## Mg4NbPN6 (Cm), on the lattice of Mg4AsPN6
r2SCAN meta-GGA results
ε(0): 9

## Na2PbHgCl6 (R3), under uniaxial strain of -0.75% in the [1-100] direction
DFT (PBEsol) results
remark: without LO-TO splitting
maximum zone-center phonon frequency (no LO-TO splitting): 239 1/cm